formula  space group  method  formation energy [eV/atom]
Na2Pd3Se4  Fddd  PET-OMAD-S (machine-learned potential)  -0.58